DFT results

crystal	space group	system	measured	theory	calculated Eg [eV]
AgAuF4	I4/mcm	-1% equibiaxial strain in (001)	-	GGA-PBEsol	0.61
rutile GeO2	P42/mnm	+6.75% shear strain between [100] and [001]	unstrained GeO2 (rutile, P42/mnm): optical gap 5.35 eV (direct-allowed transition)	GGA-PBE	1.19